orthorhombic MoF3 (Cmcm)
functional: r²SCAN+U
spin-spiral stabilization energy relative to the most stable collinear configuration: 0.0 meV per magnetic atom
spin-spiral rotation angle per unit length: 0 ° per nm
canting angle from collinear alignment of the spin spiral's closest spins that rotate relative to each other: 0.00 deg

Mg4VO5 (C2/c)
functional: r²SCAN+U
spin-spiral stabilization energy relative to the most stable collinear configuration: 0.0 meV per magnetic atom
canting angle from collinear alignment of the spin spiral's closest spins that rotate relative to each other: 0.00 deg
spin-spiral rotation angle per unit length: 0 ° per nm

monoclinic RbTlFeCrVO5(PO4) (C2/m)
functional: r²SCAN+U
spin-spiral stabilization energy relative to the most stable collinear configuration: 1.3 meV per magnetic atom
spin-spiral rotation angle per unit length: 348 ° per nm
modulation period of the spiral spin structure: 10 Å
canting angle from collinear alignment of the spin spiral's closest spins that rotate relative to each other: 80 deg

rhombohedral Fe2Ir3 (R-3m)
functional: DFT-r2SCAN
spin-spiral stabilization energy relative to the most stable collinear configuration: 0.0 meV per magnetic atom
canting angle from collinear alignment of the spin spiral's closest spins that rotate relative to each other: 0.00 deg
spin-spiral rotation angle per unit length: 0 ° per nm

Ta2MnCo5B2 (P4/mbm)
functional: DFT-r2SCAN
spin-spiral stabilization energy relative to the most stable collinear configuration: 0.0 meV per magnetic atom
spin-spiral rotation angle per unit length: 0 ° per nm
canting angle from collinear alignment of the spin spiral's closest spins that rotate relative to each other: 0.00 deg

orthorhombic BaCuO2 (Cmcm)
functional: r²SCAN+U
spin-spiral stabilization energy relative to the most stable collinear configuration: 0.9 meV per magnetic atom
spin-spiral rotation angle per unit length: 414 ° per nm
modulation period of the spiral spin structure: 9 Å
canting angle from collinear alignment of the spin spiral's closest spins that rotate relative to each other: 50 deg

triclinic Ag4CdFe2SnO8 (P1)
functional: DFT-r2SCAN
spin-spiral stabilization energy relative to the most stable collinear configuration: 0.0 meV per magnetic atom
share of the cost of twisting the spins removed by exchange frustration: 10 %
canting angle from collinear alignment of the spin spiral's closest spins that rotate relative to each other: 0.00 deg
spin-spiral rotation angle per unit length: 0 ° per nm

rhombohedral Bi6IrO12 (R-3)
functional: DFT-r2SCAN
spin-spiral stabilization energy relative to the most stable collinear configuration: 0.0 meV per magnetic atom
spin-spiral rotation angle per unit length: 0 ° per nm
canting angle from collinear alignment of the spin spiral's closest spins that rotate relative to each other: 0.00 deg
share of the cost of twisting the spins removed by exchange frustration: 0.00 %

tetragonal Pt2MnAl (I4/mmm)
functional: DFT-r2SCAN
spin-spiral stabilization energy relative to the most stable collinear configuration: 0.0 meV per magnetic atom
spin-spiral rotation angle per unit length: 0 ° per nm
canting angle from collinear alignment of the spin spiral's closest spins that rotate relative to each other: 0.00 deg
share of the cost of twisting the spins removed by exchange frustration: 75 %

Ba4IrO6(O2) (C2/m)
functional: DFT-r2SCAN
spin-spiral stabilization energy relative to the most stable collinear configuration: 1.2 meV per magnetic atom
spin-spiral rotation angle per unit length: 225 ° per nm
modulation period of the spiral spin structure: 16 Å
canting angle from collinear alignment of the spin spiral's closest spins that rotate relative to each other: 68 deg

tetragonal ZnMnO2 (I-42d)
functional: r²SCAN+U
spin-spiral stabilization energy relative to the most stable collinear configuration: 0.0 meV per magnetic atom
share of the cost of twisting the spins removed by exchange frustration: 15 %
canting angle from collinear alignment of the spin spiral's closest spins that rotate relative to each other: 0.00 deg
spin-spiral rotation angle per unit length: 0 ° per nm

orthorhombic LiMnP (Pbam)
functional: DFT-r2SCAN
spin-spiral stabilization energy relative to the most stable collinear configuration: 6.8 meV per magnetic atom
canting angle from collinear alignment of the spin spiral's closest spins that rotate relative to each other: 65 deg